Simulation summary

[r²SCAN] Mg3O4Zn (P4/mmm), -3% uniaxial strain along [100]: theoretical band gap = 3.32 eV
[r²SCAN] wurtzite GaSb (P6_3mc): energy difference ΔE with respect to the zincblende phase = 13.54 meV per atom
[rev-vdW-DF2] As2Se3 (P-3m1), at 1 GPa (remark: without LO-TO splitting): highest phonon wavenumber at q = 0 (without LO–TO splitting) = 252 1/cm
[LDA] NbSnS2Se2 (P-6m2), at 0.5 GPa (remark: without LO-TO splitting): highest phonon wavenumber at q = 0 (without LO–TO splitting) = 367 1/cm
[HSE12s] Cl6Cs2GaLi (Fm-3m), at 1 GPa: theoretical band gap = 4.28 eV
[GGA-PBEsol] AlCaPdSi2 (I-4m2), +3.6% biaxial strain in the (100) plane: density of states within about 0.2 eV of the Fermi energy = 0.220 states/eV per atom, strain energy Es = 26.43 meV per atom, mean in-plane stress σ∥ (positive = tensile) = 6.618 GPa
[GGA-PBEsol] CaZn3O4 (P-4m2): mean atomic volume = 12.9 Å³/atom
[HSE12] Al3MgSr (I-4m2): bulk modulus B0 = 52 GPa
[MACE-MPA-0 (machine-learned potential)] Al2Bi2O7Sr (R32): minimum optical phonon frequency ω_min at the Γ point (imaginary modes negative) = -44.74 1/cm
[rev-vdW-DF2] S12Sc6Te (R-3): density of states within about 0.4 eV of the Fermi energy = 0.357 states/eV per atom
[BLYP] BaLi4Sb4Sr3 (C2/m): mean atomic volume = 30.7 Å³/atom
[PET-OMat-S (machine-learned potential)] Cd3Hg2MgSe2Te4 (P1): transverse sound velocity vt of the polycrystalline aggregate = 1.538 km s⁻¹, Debye temperature from elastic wave velocities = 158.8 K
[LAK] Zr2GaC (C2/m): density of states within about 0.4 eV of the Fermi energy = 0.327 states/eV per atom
[PET-OMat-S (machine-learned potential)] SrYPb4 (I-4m2): enthalpy of formation = -0.19 eV atom⁻¹
[mBEEF] AlAsGaSb (P3m1), -1.2% biaxial strain in the (0001) plane: mean atomic volume = 25.3 Å³/atom
[GW (G₀W₀@HSE06)] In3Na3S5Se (P31m): theoretical Eg^dir = 3.320 eV
[r²SCAN] GePtSi (P4/nmm): phonon-limited basal-plane resistivity at 300 K = 21.60 uOhm cm, phonon-limited resistivity along the c axis at 300 K = 18.98 uOhm cm, total EPC strength λ = 0.587, electronic MFP λe (T = 300 K) = 7.319 nm
[GGA-PBEsol] YScCu2 (P4/mmm): intrinsic resistivity at 300 K = 22.6 uOhm cm
[optB88-vdW] stannite Cu2MnSe4Sn (I-42m), +2% biaxial strain in the (001) plane, other dimensions held: theoretical band gap = 0.00 eV; vs experimental value: unstrained Cu2MnSe4Sn (kesterite, I-4): band gap 0.88 eV (direct)
[r²SCAN] BaSSe3Sr5Te2 (Cm), -1.6% uniaxial strain along [100]: strain energy Es = 2.207 meV per atom, applied uniaxial stress (σ > 0 for tension) = -1.344 GPa
[r²SCAN+SOC] CaZnIn (C2/m): enthalpy of formation = -0.46 eV atom⁻¹
[PBEsol+SOC] Ti3Mo2Co (P4/mmm): magnetization M = 0.04 μB/atom
[GGA-PBEsol] CdSe2TeZn2 (P3m1): bulk modulus B0 = 53 GPa
[GGA-PBEsol] Cu2MoTi3 (P4/mmm): mean atomic volume = 14.5 Å³/atom
[r²SCAN] LaMn2Ga2C (P4/mmm): magnetization M = 0.87 μB/atom
[optB88-vdW] HfO6PtSr2 (C2/m), -1.5% biaxial strain in the (001) plane: theoretical band gap = 1.83 eV
[HSE] NbOs3 (Pm-3m): minimum optical phonon frequency ω_min at the Γ point (imaginary modes negative) = 123.7 1/cm
[PET-OMat-S (machine-learned potential)] Li2CdThTe4 (P2/m): enthalpy of formation = -0.89 eV atom⁻¹
[r²SCAN] AcAg2BS4 (I222), -3.6% uniaxial strain along [100] (remark: without LO-TO splitting): highest phonon wavenumber at q = 0 (without LO–TO splitting) = 627 1/cm
[SevenNet-0+D3(BJ) (machine-learned potential)] H6Li2OS3 (Cm): max. Γ phonon freq. (computed cell) = 3752 1/cm
[HSE] Cd2HgSe3 (Cc), -0.75% biaxial strain in the (001) plane: theoretical band gap = 0.94 eV
[GGA-PBEsol] BeAg2GeS4 (I-4): electron band mass = 0.20 m_e